At the RPBE at r2SCAN's lattice level, C(N) in 2H-aluminum nitride (Cs-symmetric defect, net charge +4) shows a carbon–nitrogen bond distance in the defect center of 1.304 Å.

At the RPBE at r2SCAN's lattice level, the (V(B)–C(B)) defect complex in c-boron nitride (Cs-symmetric defect, net charge -2) shows a length of the shortest C–N bond at the defect center of 1.394 Å.

At the r2SCAN+rVV10 level, a C atom (bonded to N and 2 C, and to Co of the surface) of intact adsorbed benzotriazole on bare Co(0001) surface (1.19 nm⁻² coverage) shows a C-N bond distance of 1.38 Å, a minimum C–C bond length of 1.41 Å, an upper end of the C–C bond-length range of 1.44 Å, a d(C–Co_surf) of 2.09 Å and a height above the topmost non-hydrogen atom of the adsorbate-free surface of 2.0 Å.

According to r2SCAN+rVV10, a C atom (in a molecule with no bond to the surface; bonded to N and 2 C) of intact adsorbed aniline on amorphous Si3N4 with areal densities of 4.3 × 10¹⁴ NH2/cm² and 4.3 × 10¹⁴ NH/cm² (0.86 nm⁻² coverage) (remark: one small patch, and a learned potential made the glass; the surface is metastable, as it has a lower form) has a C-N bond distance of 1.39 Å, a bond distance R(C–C) of 1.40 Å and a height above the topmost non-hydrogen atom of the adsorbate-free surface of 1.2 Å.

According to r2SCAN+rVV10, a C atom (bonded to N and 3 C; one of 2 alike) of intact adsorbed SiH2(NHtBu)2 on hydroxylated m-ZrO2(-111) at a bridging OH coverage of 4.5 nm⁻² (0.75 nm⁻² coverage) (remark: a bond of the surface opens) has a C-N bond distance of 1.49 Å, a bond distance R(C–C) of 1.53 Å and a height above the topmost non-hydrogen atom of the adsorbate-free surface of 2.6 Å.